{"compound": "VO2", "space_group": "Pnma", "method": "PBEsol", "lattice parameter a [Å]": 5.874, "b lattice parameter [Å]": 3.796, "c lattice constant [Å]": 8.389, "volumetric mass density [g/cm^3]": 2.945, "average distance from each atom to its closest neighbor [Å]": 1.790, "shortest nearest-neighbor distance [Å]": 1.755, "lab value": "VO2 (P21/c): density 4.654 g/cm³"}
{"compound": "SnGeO4(010)", "space_group": "P2_1/c", "system": "4.6 Å thick layer", "method": "PW91", "remark": "doubtful: it includes the strain energy of another functional's geometry", "surface energy γ [J m-2]": 0.87}